DFT results

formula, symmetry, system, experiment, theory, remark, result
YSc2N3, Cmcm, -, -, r2SCAN+D3(BJ)-ATM, -, mean atomic volume 12.4 Å³ per atom
ZrTi5N6, C2/m, "neutral Ti vacancy (site 2 of 3), 36-atom cell", -, r2SCAN meta-GGA, -, density of states within about 0.4 eV of the Fermi energy 0.346 states/eV per atom
W₄Cr, R3̄m, "(0001) face, slab thickness = 13.5 Å", -, PW91, -, work function Φ 4.20 eV
Co₂HfSi₂, I4/mmm, "(100) face, slab thickness = 9.3 Å", -, DFT (PBE), -, average nearest-neighbor distance 2.353 angstrom; separation of the film's two opposite outermost atomic planes 7.827 angstrom; shortest interatomic distance d_min 2.211 angstrom
Pt2Mo-type VNi₂, Immm, "(001) face, slab thickness = 11.3 Å", -, r2SCAN meta-GGA, -, work function Φ 4.94 eV
muriate of potash, -, "(001)-oriented slab, thickness ~12 Å, Tl replacing the outermost K atoms", -, DFT-LDA, -, electron affinity χ 2.67 eV
CdCl2, R-3m, "sheet, 2 layers", -, r2SCAN+D3(BJ), -, electron affinity χ 3.89 eV
ScAlN₂, P4̄m2, "neutral vacant aluminum site (VAl), vs. pure elements, 32 atoms/cell", -, DFT (PBE), -, formation enthalpy 8.42 eV
InAlSbBi, R3m, "(112̄0) face, slab thickness = 6.9 Å", -, PBE+D3(BJ), -, VBM depth below vacuum 4.31 eV
Rh2Cu, I4/mcm, "(101) surface, 3.7 Å film", -, DFT (PBE), -, average nearest-neighbor distance 2.508 angstrom; separation of the film's two opposite outermost atomic planes 3.056 angstrom; shortest interatomic distance d_min 2.465 angstrom
cubic gallium monoarsenide, -, "(110) face, slab thickness = 10.2 Å", "surface energy 0.87 J/m² ((110) face, fracture energy, fracture experiments)", DFT-LDA, doubtful: it includes the strain energy of another functional's geometry, surface energy γ 0.79 J/m2
Ta₂NbC₂Si, I4mm, "(110) face, slab thickness = 6.6 Å", -, r2SCAN+rVV10, -, density of states within about 0.2 eV of the Fermi energy 0.473 states/eV per atom
fcc cobalt metal, -, "(110) face, slab thickness = 7.5 Å", "Co (Fm-3m): mean surface energy 2.282 J/m² (high temperature, near melting point)", DFT (PBE), -, surface energy γ 2.43 J/m2
rosiaite-type strontium metaantimonate, -, "neutral strontium interstitial (Srᵢ), cell size N_atoms = 27", -, DFT (PBE), -, maximum host-atom displacement Δr_max 0.406 angstrom
In₂SeS, Pm, "antimony on the sulfur site (SbS) (site 2 of 2), 1/8 substitution", -, PET-OMat-S+D3(BJ) (machine-learned potential), -, ΔE_sub 1.93 eV
Mg₃ZnO₄, P4/mmm, -, -, CHGNet 0.3.0 (machine-learned potential), -, mean atomic volume 9.8 Å³ per atom
AgCuNiSn, Pmn2₁, "(100) face, slab thickness = 4.5 Å", -, DFT-LDA, -, work function Φ 4.66 eV
WMo₂S₆, Cm, -, -, PBE+D3(BJ), doubtful, electron band mass 0.60 m₀
wulfenite (lead molybdenum oxide), I4₁/a, -, -, DFT (PBEsol), -, theoretical bandgap energy 2.49 eV
C11b niobium disilicide, -, "(001) face, slab thickness = 4.1 Å", -, DFT (PBEsol), doubtful: it includes the strain energy of another functional's geometry, surface energy γ 2.16 J/m2
KCaCO₃F, P6̄m2, "neutral vacant potassium site (VK), vs. pure elements, 28 atoms/cell", -, DFT (PBE), -, formation enthalpy 4.30 eV
Zn2SnSiN4, Pc, -, -, HSE06@PBE, -, theoretical bandgap energy 2.72 eV
rock-salt zirconium(III) nitride, Fm3̄m, "(001) face, slab thickness = 20.4 Å", -, DFT (PBEsol), -, surface energy γ 1.57 J/m2
InGaBiI, P63mc, "(10-10) surface, 13.2 Å film", -, PBE+D3, doubtful: it includes the strain energy of another functional's geometry, surface energy γ 0.25 J/m2